Simulation summary

Compound  Case  Theory  Remark  Result
RuOF4 + SiH2Cl2 → RuOClF3 + SiH2ClF (gas-phase ligand exchange)  -  ωB97X-D3(BJ)  -  S(products) − S(reactants) at 298 K and 1 bar 15.7 J/(mol K); ZPE contribution to the enthalpy of reaction 0.4 kJ mol⁻¹
the gas-phase protolysis Ir(acac)3 + HI → Ir(acac)2I + Hacac  Hacac: acetylacetone (enol), acac: acetylacetonate  ωB97X-D3(BJ)  -  S(products) − S(reactants) at 298 K and 1 bar 54.9 J/(mol K); ZPE contribution to the enthalpy of reaction 10.6 kJ mol⁻¹
gas-phase protolysis Ti(CH3)2Cp2 + HCOOH → Ti(HCOO)(CH3)2Cp + CpH  -  ωB97X-D3(BJ)  -  S(products) − S(reactants) at 298 K and 1 bar 23.6 J/(mol K); ZPE contribution to the enthalpy of reaction -9.7 kJ mol⁻¹
YCl3 + Zn(C2H5)2 → Y(C2H5)Cl2 + Zn(C2H5)Cl (gas-phase ligand exchange)  -  ωB97X-D3(BJ)  -  S(products) − S(reactants) at 298 K and 1 bar 7.3 J/(mol K); ZPE contribution to the enthalpy of reaction -3.1 kJ mol⁻¹
gas-phase reaction between Ti(CH3)Cl3 and SiF2 yielding the insertion product Ti(SiF2CH3)Cl3  -  ωB97X-D3(BJ)  -  S(products) − S(reactants) at 298 K and 1 bar -162.1 J/(mol K); ZPE contribution to the enthalpy of reaction 10.8 kJ mol⁻¹
gas-phase reaction Ti(OH)(OMe)3 → Ti(OMe)3 + OH  -  PBE0-D3(BJ)  not checked against measurements  reaction entropy at a temperature of 298 K and a pressure of 1 bar 155 J/(mol K)
GeH4 + BCl3 → GeH3Cl + BHCl2 (gas-phase ligand exchange)  -  ωB97X-D3(BJ)  -  S(products) − S(reactants) at 298 K and 1 bar 24.9 J/(mol K); ZPE contribution to the enthalpy of reaction 5.5 kJ mol⁻¹
protolytic elimination of HCl from Zr(OH)2Cl2 + H2O to form Zr(OH)3Cl in the gas phase  -  ωB97X-D3(BJ)  -  S(products) − S(reactants) at 298 K and 1 bar 5.5 J/(mol K); ZPE contribution to the enthalpy of reaction -9.9 kJ mol⁻¹
gas-phase oxidative addition of HBr to Ru(dmbd)(CO)2 to give RuH(dmbd)Br(CO)2  dmbd: 2,3-dimethylbutadiene  ωB97X-D3(BJ)  the path may end in a higher isomer of the product  S(products) − S(reactants) at 298 K and 1 bar -156.0 J/(mol K); ZPE contribution to the enthalpy of reaction 11.8 kJ mol⁻¹
the gas-phase ligand exchange Ir(Me-amd)(CO)2 + AlCl3 → IrCl(CO)2 + Al(Me-amd)Cl2  Me-amd: N,N'-dimethylacetamidinate  ωB97X-D3(BJ)  -  S(products) − S(reactants) at 298 K and 1 bar 10.4 J/(mol K); ZPE contribution to the enthalpy of reaction 0.5 kJ mol⁻¹
PtH(CH3)(CO)2 + AlH3 → PtH2(CO)2 + AlH2(CH3) (gas-phase ligand exchange)  -  ωB97X-D3(BJ)  -  S(products) − S(reactants) at 298 K and 1 bar 20.4 J/(mol K); ZPE contribution to the enthalpy of reaction 0.6 kJ mol⁻¹
the gas-phase protolysis Al(CH3O)(CH3)2 + CH3OH → Al(CH3O)2(CH3) + CH4  -  ωB97X-D3(BJ)  -  S(products) − S(reactants) at 298 K and 1 bar -27.1 J/(mol K); ZPE contribution to the enthalpy of reaction 0.8 kJ mol⁻¹
the gas-phase protolysis NbH3Cp2 + HCl → NbH2Cp2Cl + H2  -  ωB97X-D3(BJ)  -  S(products) − S(reactants) at 298 K and 1 bar -20.7 J/(mol K); ZPE contribution to the enthalpy of reaction -6.1 kJ mol⁻¹
bimolecular gas-phase abstraction step O + Pt(CH3)2(CO)2 → Pt(CH2)(CH3)(CO)2 + OH  -  ωB97X-D3(BJ)  -  S(products) − S(reactants) at 298 K and 1 bar 21.8 J/(mol K); ZPE contribution to the enthalpy of reaction -12.2 kJ mol⁻¹
gas-phase oxidative addition RhCp(CO) + HF → RhHCpF(CO)  -  ωB97X-D3(BJ)  -  S(products) − S(reactants) at 298 K and 1 bar -145.1 J/(mol K); ZPE contribution to the enthalpy of reaction 7.9 kJ mol⁻¹
RuCl4 + AlH(CH3)2 → RuHCl3 + Al(CH3)2Cl (gas-phase ligand exchange)  -  ωB97X-D3(BJ)  a ground state's spin is unsure  S(products) − S(reactants) at 298 K and 1 bar 9.5 J/(mol K); ZPE contribution to the enthalpy of reaction 6.1 kJ mol⁻¹
gas-phase oxidative addition Rh(C2H4)Cp + HF → RhH(C2H4)CpF  -  ωB97X-D3(BJ)  -  S(products) − S(reactants) at 298 K and 1 bar -141.6 J/(mol K); ZPE contribution to the enthalpy of reaction 8.4 kJ mol⁻¹
B(CH3)3 + GeH4 → BH(CH3)2 + GeH3CH3 (gas-phase ligand exchange)  -  ωB97X-D3(BJ)  -  S(products) − S(reactants) at 298 K and 1 bar 21.9 J/(mol K); ZPE contribution to the enthalpy of reaction 3.9 kJ mol⁻¹
gas-phase protolysis Rh(MeCp)(chd) + CH3OH → Rh(CH3O)(chd) + MeCpH  MeCpH: 1-methylcyclopentadiene, chd: 1,3-cyclohexadiene  ωB97X-D3(BJ)  -  S(products) − S(reactants) at 298 K and 1 bar 31.2 J/(mol K); ZPE contribution to the enthalpy of reaction -3.4 kJ mol⁻¹
gas-phase oxidative addition Rh(MeCp) + Cl2 → Rh(MeCp)Cl2  -  ωB97X-D3(BJ)  -  S(products) − S(reactants) at 298 K and 1 bar -163.1 J/(mol K); ZPE contribution to the enthalpy of reaction 9.6 kJ mol⁻¹
the gas-phase protolysis TaH3Cp2 + CH3C(O)OH → TaH2(CH3C(O)O)Cp2 + H2  -  ωB97X-D3(BJ)  -  S(products) − S(reactants) at 298 K and 1 bar -57.2 J/(mol K); ZPE contribution to the enthalpy of reaction -17.5 kJ mol⁻¹
gas-phase reaction Hf(OMe)3(OtBu) → Hf(OMe)3 + OtBu  -  PBE0-D3(BJ)  not checked against measurements  reaction entropy at a temperature of 298 K and a pressure of 1 bar 192 J/(mol K)
protolytic elimination of CH4 from Sn(CH3)2(NH2)2 + NH3 to form Sn(CH3)(NH2)3 in the gas phase  -  ωB97X-D3(BJ)  -  S(products) − S(reactants) at 298 K and 1 bar -9.7 J/(mol K); ZPE contribution to the enthalpy of reaction 0.0 kJ mol⁻¹
GaH(C2H5)2 + AlH3 → GaH2(C2H5) + AlH2(C2H5) (gas-phase ligand exchange)  -  ωB97X-D3(BJ)  -  S(products) − S(reactants) at 298 K and 1 bar 28.0 J/(mol K); ZPE contribution to the enthalpy of reaction 1.4 kJ mol⁻¹
RhHCl2 + BH3 → RhH2Cl + BH2Cl (gas-phase ligand exchange)  -  ωB97X-D3(BJ)  -  S(products) − S(reactants) at 298 K and 1 bar -0.1 J/(mol K); ZPE contribution to the enthalpy of reaction 5.4 kJ mol⁻¹
gas-phase reaction TaCpCl4 → TaCpCl3 + Cl  -  PBE0-D3(BJ)  -  reaction entropy at a temperature of 298 K and a pressure of 1 bar 142 J/(mol K)
gas-phase reaction MoOF4 + (CH3)3CNH2 → MoO((CH3)3CNH)F3 + HF  -  ωB97X-D3(BJ)  -  S(products) − S(reactants) at 298 K and 1 bar -28.3 J/(mol K); ZPE contribution to the enthalpy of reaction -8.0 kJ mol⁻¹
gas-phase ligand exchange Ru(EtCp)(dmpd) + AlCl3 → Ru(dmpd)Cl + Al(EtCp)Cl2  dmpd: 2,4-dimethylpentadienyl  ωB97X-D3(BJ)  -  S(products) − S(reactants) at 298 K and 1 bar 35.8 J/(mol K); ZPE contribution to the enthalpy of reaction -1.6 kJ mol⁻¹
MoOCl4 + Ga(CH3)3 → MoO(CH3)Cl3 + Ga(CH3)2Cl (gas-phase ligand exchange)  -  ωB97X-D3(BJ)  -  S(products) − S(reactants) at 298 K and 1 bar 10.1 J/(mol K); ZPE contribution to the enthalpy of reaction 5.0 kJ mol⁻¹
the gas-phase reaction Mo(MeCp)(CO)2(NO) + SiH(OSiH3)3 → MoH(CO)2(NO) + Si(OSiH3)3(cyclo[C(CH3)CHCHCHCH])  second reactant: a molecular model of a hydride; surface modeled: silica  ωB97X-D3(BJ)  -  S(products) − S(reactants) at 298 K and 1 bar 19.4 J/(mol K); ZPE contribution to the enthalpy of reaction -10.5 kJ mol⁻¹
SnCl2 + AlI3 → SnClI + AlClI2 (gas-phase ligand exchange)  -  ωB97X-D3(BJ)  -  S(products) − S(reactants) at 298 K and 1 bar 16.7 J/(mol K); ZPE contribution to the enthalpy of reaction 0.5 kJ mol⁻¹
gas-phase protolysis Ru(C2H5)Cp(CO)2 + HBr → RuCpBr(CO)2 + C2H6  -  ωB97X-D3(BJ)  -  S(products) − S(reactants) at 298 K and 1 bar 7.8 J/(mol K); ZPE contribution to the enthalpy of reaction 10.1 kJ mol⁻¹